zinc-blende AlAs (space group F-43m) was studied in r²SCAN0 (remark: of the electrons alone, at long wavelengths), where its refractive index equals 2.75 and its birefringence equals 0.000. Measurements on AlAs (F-43m) find a refractive index of 3.2 (sphalerite, at 540 nm).
Within BLYP, BrNaO3 (space group P2_13) (remark: of the electrons alone, at long wavelengths) is found to have a refractive index of 1.64 and a birefringence of 0.000. As measured, it has a refractive index of 1.616 (cubic, single crystal, at 589 nm).
Within revPBE, tetragonal scheelite BiO4V (remark: of the electrons alone, at long wavelengths) is found to have a refractive index of 2.62 and a birefringence of 0.217. In experiments on BiO4V (phase not stated), the refractive index is 2.45 (at 670 nm, mean index).
Within PBE, alpha′-NaO5V2 (remark: of the electrons alone, at long wavelengths) is found to have a refractive index of 2.62 and a birefringence of 1.35.
rock-salt CsF (space group Fm-3m) was studied in revPBE (remark: of the electrons alone, at long wavelengths), where its refractive index equals 1.47 and its birefringence equals 0.000. In the lab, it shows a refractive index of 1.506 (cubic, single crystal, at 300 nm, 298 K).
orthorhombic Sb2Se3 (space group Pnma) (r2SCAN+rVV10 optimized structure) was studied in r2SCAN (remark: of the electrons alone, at long wavelengths), where its refractive index equals 3.88 and its birefringence equals 1.11. As measured, it has a refractive index of 4.05 (at 1550 nm, crystalline state, ellipsometry).
BaSm2CuO5 (space group Pnma) was studied in revPBE+D3 (remark: of the electrons alone, at long wavelengths), where its refractive index equals 2.56 and its birefringence equals 0.516.
Within r²SCAN with independent particles and r²SCAN's gap, at 589 nm, YAG (Y3Al5O12) (space group Ia-3d) (on the r2SCAN structure) is found to have a refractive index of 1.87 and a birefringence of 0.000. In the lab, it shows a refractive index of 1.834 (garnet, single crystal, at 589 nm).
PbF2 (space group Fm-3m) (on the r2SCAN structure) was studied in PBEsol (remark: on the structure from r²SCAN, of the electrons alone, at long wavelengths), where its refractive index equals 1.84 and its birefringence equals 0.000. Experiment gives it a refractive index of 1.7599 (β, at 643.847 nm, 291.65 K).
1:2 ordered perovskite Ba3MgO9Ta2 was studied in BLYP (remark: of the electrons alone, at long wavelengths), where its refractive index equals 2.11 and its birefringence equals 0.0289.
Within r²SCAN+U with independent particles and G0W0's gap, at 589 nm, Cr2O4Zn (space group Fd-3m) (geometry: r2SCAN+U) is found to have a refractive index of 2.18 and a birefringence of 0.00766.
Within r²SCAN+U with independent particles and HSE06's gap, at 589 nm, spinel CdCr2O4 (space group Fd-3m) (on the r2SCAN+U structure) is found to have a refractive index of 2.14 and a birefringence of 0.000.